DFT results

Calculations on Te on O's site in bixbyite In2O3 in Ia-3 (charge +1, spin 1/2, about C1 symmetry, nucleus: In with 5 O at 2.08 to 2.28 Å and 1 Te at 3.06 Å, 3.06 Å from the atom with the most spin) with PBEsol on HSE06 geometries (remark: this charge is never the stable one; the isotropic part lacks core polarization) yield an isotropic ¹¹⁵In hyperfine coupling a of 632 MHz and an axial ¹¹⁵In hyperfine coupling b (A∥ = a + 2b) of 19.3 MHz.
With r2SCAN on HSE06 geometries, we obtain for a substitutional tungsten impurity at the indium site in GaInO₄Zn in P2/m, no. 10 (Ga and Zn ordered in rows, charge +2, spin 1/2, on the In site with 6 O at a mean 2.19 Å, about Ci symmetry, nucleus: In with 6 O at 2.13 to 2.29 Å, 3.35 Å from the atom with the most spin, mean of 2 alike) (remark: sensitive to the k-mesh; the isotropic part lacks core polarization) an isotropic ¹¹⁵In hyperfine coupling a of 473 MHz and an axial ¹¹⁵In hyperfine coupling b (A∥ = a + 2b) of 5.06 MHz.
With PBEsol on HSE06 geometries, we obtain for the complex formed by a substitutional carbon impurity at the phosphorus site and a phosphorus antisite on the indium site in InP (charge 0, spin 1/2, about Cs symmetry, nucleus: In with 4 P at 2.56 to 2.57 Å, 6.57 Å from the atom with the most spin) (remark: the isotropic part lacks core polarization) an isotropic ¹¹⁵In hyperfine coupling a of 107 MHz and an axial ¹¹⁵In hyperfine coupling b (A∥ = a + 2b) of 2.84 MHz.
With HSE06, we obtain for In on Hf's site next to Si on Hf's site in monoclinic HfO2 in P21/c (charge 0, spin 1/2, about C1 symmetry, nucleus: In with 6 O at 2.09 to 2.32 Å, part of the defect, 2.95 Å from the atom with the most spin) (remark: a lower, rearranged state exists; the isotropic part lacks core polarization) an isotropic ¹¹⁵In hyperfine coupling a of -12.1 MHz and an axial ¹¹⁵In hyperfine coupling b (A∥ = a + 2b) of 1.04 MHz.